Calculated properties

Task: estimate the HSE06+D3(BJ) result for Sb substituting for Se (site 3 of 4) in InGa3Se4 [Imm2] (1 in 16).
Answer: computed max. energy gap near E_F 1.121 eV and computed ε(lowest unoccupied) − ε(highest occupied) 0.000 eV